PtGe32Si31 (P-43m) / r²SCAN / magnetic moment per atom: 0.0 Bohr magnetons per atom
monoclinic KLa4Se5 (C2/m, #12) / r²SCAN / E_form: -2.2 eV atom⁻¹